First-principles data

We ran PBEsol on monoclinic ordered Ga0.5Al0.5N (P2/m, no. 10) and found that its minimum distance from Ga to any other atom is 2.077 Å.